Simulation summary

Task: estimate the DFT-PBEsol result for Gd2O2Se (gadolinium oxyselenide) (P-3m1).
Answer: lattice constant a 3.852 Å, unit-cell edge length c 6.814 Å, ρ 8.071 g/cm^3, average nearest-neighbor distance 2.428 Å, shortest O–neighbor distance in the first coordination shell 2.292 Å and d_max from O to its first coordination shell 2.298 Å
In the lab, it shows a = 3.873, c = 6.854 Å (hexagonal La2O3 type).